cubic LiCl(100) on cubic MgS(100) by r2SCAN+rVV10 -> separation work 0.831 J/m2, closest atomic contact across the interface 2.51 Å, interfacial dipole -0.615 eV